Calculated properties

Q: What does DFT (r2SCAN) give for NiPb3Tb5 [#193] (remark: has imaginary modes)?
A: The largest imaginary phonon frequency is -28 cm^-1 and the phonon cut-off frequency ν_max is 151 cm^-1.